Computed values

We ran r²SCAN+D3(BJ) on Cd2Zn2S3Se [R3m] and found that its direction-averaged hole mass m$_{h}$ (harmonic mean) is 0.435 m₀.

We ran r2SCAN on ordered Ge$_{0.375}$Si$_{0.625}$ [Amm2] (-1.6% [010] uniaxial strain) (remark: without LO-TO splitting) and found that its ω$_{max}$(Γ) is 486 cm^-1.

We ran PBEsol on ScP (scandium monophosphide) [P6$_{3}$mc] (at the lattice parameters of InP) and found that its calculated lowest direct bandgap is 1.808 eV. As measured, unstrained ScP (Fm-3m) has a band gap of 1.1 eV (p to d gap).

When L12 yttrium trialuminide [Pm$\bar{3}$m] is calculated with LDA, the average DOS within approximately ±0.2 eV of the Fermi level is 0.288 states/eV per atom, the average Fermi velocity is 8.325 10⁵ m/s, the VRH shear modulus G is 69.34 GPa, the Hill-averaged Young's modulus is 163.1 GPa, the single-crystal elastic constant C11 is 175.2 GPa and the single-crystal elastic constant C12 is 38.43 GPa.

We ran GLLB-SC on an isolated sheet of BiSbSeTe$_{2}$ (+4.5% in-plane uniaxial strain perpendicular to the shortest lattice vector, other dimensions fixed) and found that its direction-averaged hole mass m$_{h}$ (harmonic mean) is 0.484 m₀.

When Ca4SbI5 [I4/mmm] is calculated with PBE+D3(BJ), the E$_{form}$ is -1.64 eV atom⁻¹.

When a sheet of Bi3SbTe6 is calculated with optB86b-vdW, the VBM depth below vacuum is 5.38 eV.

When Ta$_{3}$VO$_{10}$ [Pm] is calculated with HSEsol, the calculated lowest direct bandgap is 2.715 eV.